{"formula": "ZrAgSn", "sg": "F-43m", "xc": "GGA-PBEsol", "volume [Å³ per atom]": 22.2}
{"formula": "GaCu2Ca3", "sg": "P4/mmm", "xc": "GGA-PBEsol", "volume [Å³ per atom]": 22.0}